DFT results

Crystal	Space group	Case	Functional	Result
C₅Ti₂WZr₂	#160	-	HISS	density of states within about 0.4 eV of the Fermi level 0.162 states/eV per atom
AlLa₃Pd₆Zn₂	#164	(101̄0) facet, 4.9 Å film	r²SCAN	density of states within about 0.2 eV of the Fermi level 0.432 states/eV per atom